Simulation summary

* Cd3Sn3WO12 (space group R3), neutral Cd-on-Sn antisite, 38-atom cell: DFT-r2SCAN average nearest-neighbor outward relaxation at the defect site 0.166 Å, max. displacement of host atoms 0.373 Å